Calculated properties

Calculations on SrYbCN₂Br₂ (space group Cm, No. 8) with HSE06 yield a theoretical electronic band gap of 2.9 eV.
Calculations on barium gold phosphide (Ba₂AuP₃) (space group P2₁/c, No. 14) with HSE06 yield a theoretical electronic band gap of 0.9 eV.
With HSE06, we obtain for CsFeSe₂O₈ (space group P3̄m1, No. 164) a theoretical electronic band gap of 3.6 eV.
Calculations on CsSrInBr6 (space group P312) with HSE06 yield a theoretical electronic band gap of 4.1 eV.